compound & case & method & remark & oxygen-17 quadrupolar coupling C_Q [MHz] \\
\hline
a-InGaZnO$_4$ at a low density of 4.75 g/cm³ & O atom (bonded to 1 In and 2 Ga; 3.95 Å from the defect) at interstitial H (charge +1; as a hydroxyl; nearest metals Zn at 2.4 Å, In at 2.5 Å, Zn at 2.8 Å, Zn at 2.9 Å and Ga at 3.2 Å) & HSE06 on r²SCAN geometries & such values missed their lab check; a learned potential made the glass; includes a lasting rearrangement of the glass & 6.35 \\
amorphous In-Ga-Zn oxide (In:Ga:Zn = 2:1:1) & O atom (bonded to 3 In and 1 Zn; 2.75 Å from the defect) at an O vacancy holding one H (charge -1; as H on metal; the missing O was bonded to 2 In and 2 Zn; nearest metals Zn at 1.5 Å, In at 2.1 Å, In at 2.2 Å, Zn at 2.4 Å and In at 3.4 Å) & HSE06 on r²SCAN geometries & such values missed their lab check; a learned potential made the glass; it may ionize in a larger cell; metals trap two of the electrons, and in HSE06 such forms are almost never as stable as charge +1 & 1.35 \\